bare Cu(111), reaction HfCp(NMe2)3 → C11H22HfN3* + H* (by C-H scission; HfCp(NMe2)3 = (cyclopentadienyl)tris(dimethylamido)hafnium) at a full inhibitor layer of butyltrihydroxysilane (bound by Si(nBu)(OH)3 → SiC4H11O3* + ½ H2; 5.4 per nm²), less one molecule per cell,, 1.48 nm² cell, gas at 10 Pa by transition-state theory on rev-vdW-DF2//r2SCAN+rVV10 (remark: not checked against measurements; a surface atom is drawn up, over an unknown barrier; from a constrained structure, not a true saddle; the inhibitors move aside, over an unknown barrier; the reference layer relaxed to a lower form; with estimated vibrations) → log10(k/s⁻¹) from the adsorbed state at 250 °C -21.4
amorphous SiO₂ with 4.1 OH/nm², reaction C10H23Si* + H2 → C10H24Si + H* at a full inhibitor layer of (dimethylamino)dimethyl(octyl)silane (bound by SiMe2(nOct)(NMe2) + H* → SiC10H23* + C2H7N; 2.8 per nm²), 1.45 nm² slab cell, gas phase at 10 Pa by transition-state theory on r2SCAN+rVV10 (remark: this method missed its lab check on layers' densities and losses; one patch of a glass that a learned potential made; the reference surface relaxed to a lower form; the slab has a lower form) → Arrhenius activation energy of the gaseous product's desorption step, 250 °C 0.90 eV, log10(ν_des / s⁻¹) of the gaseous product at 250 °C 19.3, common logarithm of k_des in s⁻¹ for the volatile product at 250 °C 10.7
amorphous HfO2 with 6.7 OH per nm², ZrCl4 adsorbed on a full inhibitor layer of butanethiol (bound by BuSH + OH* → C4H9S* + H2O; 3.3 per nm²), less one molecule per cell,, 1.19 nm² cell by HSE06-D3(BJ)//r2SCAN+rVV10 (remark: not checked against measurements; one patch of a glass that a learned potential made) → energy change on adsorption of the intact molecule (negative if bound) -1.92 eV
bare W(110), reaction AlEt3 → AlEt2* + Et* (AlEt3 = triethylaluminium) at a full inhibitor layer of aniline (bound by aniline → C6H6N* + ½ H2; 2.7 per nm²), 1.48 nm² cell, gas at 10 Pa by transition-state theory on rev-vdW-DF2//r2SCAN+rVV10 (remark: not checked against measurements; an unconfirmed saddle; with estimated vibrations) → log10(k/s⁻¹) from the adsorbed state at 250 °C -9.3
bare Ru(0001), reaction Hf(MeCp)2Me2 → C14H19Hf* + H* (by C-H scission; Hf(MeCp)2Me2 = dimethylbis(methylcyclopentadienyl)hafnium) at a full inhibitor layer of (dimethylamino)trimethylsilane (bound by SiMe3(NMe2) → SiC5H14N* + ½ H2; 1.9 per nm²), 1.57 nm² cell, gas at 10 Pa by transition-state theory on r2SCAN+rVV10 (remark: not checked against measurements; assumes that the H is carried off; the inhibitors move aside, over an unknown barrier; with estimated vibrations) → log10(r_net / s⁻¹) per site at 150 °C, competing reactions neglected -7.0, log10(r_net / s⁻¹) per site at 250 °C, competing reactions neglected -6.3, log10(r_net / s⁻¹) per site at 350 °C, competing reactions neglected -5.8
clean (100)-oriented TiN surface, bis(ethylcyclopentadienyl)ruthenium adsorbed on a full inhibitor layer of CF3C2H4SH (bound by CF3C2H4SH → C3H4SF3* + ½ H2; 5.6 per nm²), slab cell with a surface area of 1.78 nm² by r2SCAN+rVV10 → smallest separation between an H atom of the molecule and an F atom of an inhibitor 2.54 Å, z-position of the precursor Ru relative to the top heavy atom of the undisturbed layer 3.6 Å, q_Bader of the adsorbed molecule 0.30 e